Task: estimate the r2SCAN result for a neutral vacant Ca site (Va_{Ca}) in Ca2PtN2 [Immm].
Answer: total magnetic moment change ΔM upon vacancy formation 0.00 μB

Q: What does r2SCAN give for TiTaSi [I4/mmm]?
A: The compression modulus is 183 GPa.

Q: What does r²SCAN+rVV10 give for AgAu7 [Fm-3m]?
A: The compression modulus is 161 GPa.

Task: estimate the r²SCAN+rVV10 result for Sc4SbTe3 [P63/mmc].
Answer: modulus of rigidity 41 GPa and Young modulus 103 GPa

Task: estimate the r2SCAN result for a Mn2Al2Ge(101) slab [C2/m].
Answer: E_surf 1.29 J/m2

Task: estimate the r2SCAN result for PtSe2 [R-3m].
Answer: total magnetic moment per atom 0.00 μ_B/atom

Q: What does r²SCAN+U give for Co8GaO4(PO4)3F4 [P1]?
A: The V/N is 11.2 Å3/atom.

Task: estimate the r²SCAN+rVV10 result for the B interstitial (B_{i}) in ordered Hg0.75Cd0.25Te [P-43m].
Answer: relaxation volume of one B interstitial 12.4 Å³ and change in total magnetic moment of the cell on adding one B atom 0.00 μB

Q: What does r²SCAN+rVV10 give for Bi2O2Te [I4/mmm]?
A: The surface energy γ of the (001) face with its energetically favored termination is 0.648 J/m2.

Task: estimate the r2SCAN result for the (0001) surface of Ba8Pt7HfTe8O48 [P312] (remark: may be polar).
Answer: E_surf 1.76 J/m2

Q: What does r²SCAN+rVV10 give for RaCaNi [P21/m]?
A: The mass density is 5.00 g/cm3, the energy above the lowest-energy combination of other phases is 120 meV per atom, the atomisation energy per atom is 2.87 eV/atom and the D(EF) is 0.64 per eV per atom.

Q: What does r2SCAN give for a MgNiAl4(211) slab [Pmma] (spin polarisation off)?
A: The E_surf is 1.07 J/m2.

Q: What does r2SCAN give for an Y2ZnTe(010) slab [Cmcm]?
A: The r2SCAN-calculated chlorine adsorption energy ΔE_Cl is -1.50 eV.

Q: What does HSE06 give for Cs2HfSe3 [Cmcm]?
A: The calculated smallest direct band-gap energy Eg,dir is 2.37 eV and the calculated band gap including spin-orbit coupling is 2.34 eV.

Q: What does the study of doping limits (r²SCAN+rVV10, against HSE06's band edges) give for NaInTe2 [I4/mcm]?
A: The n-type doping limit below the CBM is 0.162 eV and the p-type doping limit above the VBM is -0.11 eV.

Q: What does r²SCAN+rVV10 give for a Ta4MoS10(20-1) slab [Cm]?
A: The E_surf is 0.19 J/m2.